DFT results

anatase titanium(IV) oxide (I4_1/amd), vacancy–H complex (V_Ti–H_i), charge -3, C1 symmetry, atom: the defect's H, with 1 O as neighbours; r2SCAN meta-GGA; largest principal self-force constant with all other atoms frozen 37.1 eV/Å²; intermediate principal value of the onsite force-constant tensor Φ_ii (all other atoms clamped) 3.31 eV/Å²; on-site force constant along the softest direction (all other atoms fixed) 1.37 eV/Å²; decrease in harmonic zero-point energy on replacing hydrogen with deuterium 83 meV